Computed values

shorted metal-ferroelectric-metal structure of Pca2_1 Hf0.5Zr0.5O2(001) with Al(111) as top and bottom electrodes, 8 cation planes thick, ordered alloy, fcc Al strained to fit the film, abrupt single-domain model, polarization counted from cubic fluorite; RPBE on r2SCAN+rVV10 geometries (remark: not checked against measurements; the electrode is strained by up to 6.9%); out-of-plane internal field E_int in the film (positive if parallel to the polarization): 0.1 MV/cm